## tetragonal Au1 Ga1 Pd1 Pt1 (space group P4mm, no. 99)
hybrid DFT (HSE06) results
N(E) within ~0.4 eV of E$_{F}$: 0.209 states/eV per atom

## HfZr4Zn5 (space group P4/mmm), (110) surface, 9.3 Å film
SOGGA results
remark: doubtful: it includes the strain energy of another functional's geometry
surface formation energy: 2.03 J/m²

## rhombohedral Co2 Cu1 Sn4 (10-11) surface (space group R-3m, no. 166), 7.0 Å thick
hybrid DFT (HSE06) results
computed VBM–CBM gap: 0.00 eV

## cubic N1 Ta1 Zr3 (space group Pm-3m, no. 221)
DFT-PBEsol results
cell volume per atom: 17.6 Å^3/atom

## triclinic polonium monosulfide (space group P1, no. 1), neutral O in an interstitial position, 24-atom supercell
DFT (LDA) results
computed maximum gap around the Fermi energy: 0.313 eV
computed energy gap between occupied and unoccupied states: 0.313 eV

## SrCa2Mg3O6 (space group C2/m)
vdW-DF-cx results
remark: doubtful: it includes the strain energy of another functional's geometry
E$_{form}$: -2.96 eV per atom

## orthorhombic Al1 Ga1 O2 (space group Imm2, no. 44)
r2SCAN0 results
remark: doubtful: it includes the strain energy of another functional's geometry
enthalpy of mixing ΔH$_{mix}$ from the Immm end members GaO and AlO: -54.89 meV atom⁻¹

## trigonal Ga1 In7 Se5 Te3 (space group P3m1, no. 156), neutral Se vacancy defect (site 2 of 5), 48-atom simulation cell, with respect to the elemental phases
r2SCAN+D3(BJ) results
defect formation energy: 2.87 eV

## orthorhombic Fe3 Pd13 (space group Amm2, no. 38)
DFT (r2SCAN) results
lattice parameter a: 7.683 Å
cell length b: 7.660 Å
c: 7.919 Å

## monoclinic Cd1 Cu2 S1 Se3 Si1 (space group Cm, no. 8), Cl incorporated on the S sublattice, substituted fraction x = 1/4
DFT-PBEsol results
ΔE$_{sub}$: 1.37 eV

## La3In4Ge (space group I4/mcm), Tl substituting for In, 1 in 16
DFT (r2SCAN) results
ΔE$_{sub}$: 0.23 eV

## monoclinic Cd1 Mg1 Se1 Te1 (space group Cc, no. 9), neutral Xe in an interstitial position, 32-atom supercell
hybrid DFT (HSE06) results
computed maximum gap around the Fermi energy: 1.820 eV
computed energy gap between occupied and unoccupied states: 1.820 eV